Simulation summary

With ωB97X-D3(BJ), we obtain for gaseous Ni(CO)2(NCMe) (name: (acetonitrile)dicarbonylnickel) a shortest center-to-ligand Ni-C distance of 1.772 Å, a longest center-to-ligand Ni–C distance of 1.825 Å, a distance between the nickel and nitrogen atoms of 1.965 Å, an angle between two Ni–C bonds of 113 °, a smallest carbon–nickel–nitrogen angle of 105 ° and a maximum C-Ni-N angle of 141 °.